Simulation summary

Compound; Symmetry; Case; Theory; Remark; Result
cubic Al2NiO4; #227; substitutional Ge impurity at the Al site, 1-in-16 replacement; r2SCAN+rVV10; doubtful: the run may have ended in a false, metastable or unconverged electronic or spin state; spin polarisation near the Fermi level -100 %
tetragonal SnCd3Te4; #121; neutral vacancy on the Sn sublattice, 32-atom simulation cell; r2SCAN+rVV10; doubtful; theoretical widest gap near the Fermi level 0.625 eV
tetragonal NbTi2CN2 (110) surface; #107; film 4.3 angstroms in thickness; HSE12+SOC; -; work function 2.73 eV
Al2MgO4 spinel; #227; -; LDA; -; "theoretical widest gap near the Fermi level 5.305 eV; theoretical gap between filled and empty levels 5.305 eV"
monoclinic Sn2Ag3Au4 (100) surface; #12; film 13.1 angstroms in thickness; SG4; -; theoretical band gap 0.00 eV
monoclinic WTa5C6; #12; -; HSE06; -; theoretical band gap 0.00 eV
orthorhombic ordered In0.75Al0.125Ga0.125Sb; #38; -; PBEsol; -; formation energy -0.08 eV per atom
tetragonal Sn2Pt9Hf; #123; substitutional Au impurity at the Pt site (site 3 of 4), 1-in-36 replacement; PBEsol; -; substitution energy 0.62 eV
monoclinic GaZnAgS3; #8; substitutional Se impurity at the S site (next to 1 Ag, 1 Ga and 2 Zn), 1-in-18 replacement; PET-OMat-S (machine-learned potential); -; substitution energy 0.23 eV
A15 Cr3Rh; Pm-3n; Ca substituting for Cr, 1 in 24; r²SCAN; doubtful: the cells may differ in a second way, such as a distortion that only some of them made, so their differences needn't come from the stated change; substitution energy -3.60 eV
trigonal Cd2MgSe2Te (11-20) surface; #156; film 8.7 angstroms in thickness; rMS-RPBEl; doubtful: it includes the strain energy of another functional's geometry; surface energy 0.20 J/m²
tetragonal ordered Hg0.5Zn0.5Te (110) surface; #122; film 13.4 angstroms in thickness; HSE12s; doubtful: it includes the strain energy of another functional's geometry; surface energy 0.21 J/m²
tetragonal NiFeZrSi2 (100) surface; #119; film 5.6 angstroms in thickness; HSE06; doubtful: it includes the strain energy of another functional's geometry; surface energy 2.04 J/m²
orthorhombic AgAu3Ca2; #69; -; PBEsol; -; formation energy -0.57 eV per atom
Ba5Pt2In; Fmmm; Zn substituting for In, 1 in 4; PET-OMat-S (machine-learned potential); -; substitution energy 0.69 eV
trigonal Ta10Ge7; #162; substitutional In impurity at the Ge site (6-fold site), 1-in-14 replacement; MACE-MPA-0 (machine-learned potential); -; substitution energy 2.44 eV
tetragonal CuSr2O2ClI; #107; neutral Cu antisite on the Sr site (site 2 of 2), 35-atom simulation cell; r²SCAN; -; density of states within about 0.4 eV of the Fermi level 0.187 states/eV per atom
trigonal TlGeVCl6; #149; neutral vacancy on the Cl sublattice, 27-atom simulation cell; HSE06; -; "theoretical gap between filled and empty levels 0.385 eV; net spin moment of the cell 7 μB; largest spin moment on one atom 2.527 μB"
monoclinic AuNaSe2 (010) surface; #14; film 8.4 angstroms in thickness; PET-OMAD-S (machine-learned potential); -; surface energy 0.54 J/m²
hexagonal Tl3BO3; #176; substitutional Si impurity at the B site, 1-in-4 replacement; r²SCAN; -; "theoretical widest gap near the Fermi level 1.123 eV; theoretical gap between filled and empty levels 0.000 eV"
orthorhombic NiRh3 (110) surface; #47; film 4.3 angstroms in thickness; HSE06; doubtful: it includes the strain energy of another functional's geometry; surface energy 1.38 J/m²
hexagonal AlV2Ti2N3; #194; -; PET-OMAD-S (machine-learned potential); -; "elastic constant C44 152.1 GPa; Poisson's ratio (Hill average) 0.243"
rhombohedral W3Ti (0001) surface; #166; film 4.6 angstroms in thickness; r2SCAN+rVV10+SOC; -; work function 3.78 eV
rhombohedral MoW4Ta2; #166; substitutional Mn impurity at the W site (next to 3 Mo, 4 Ta and 7 W), 1-in-16 replacement; r²SCAN; -; substitution energy 0.77 eV